(113) FeNi₃B₂ surface in #42
functional: DFT-r2SCAN
surface energy: 2.31 J/m2